[RPBE//r2SCAN+rVV10] clean Si(001)-2×1, strained by −1.5% in its plane, reaction GeH4(g) → GeH3* + H* (dissociative adsorption) at the two atoms of one dimer (bare Si and bare Si), 2.29 nm² cell (remark: not checked against measurements): adsorption energy before reaction (negative if bound) = -0.03 eV, reaction energy (from the separated reactants to the product) = -1.76 eV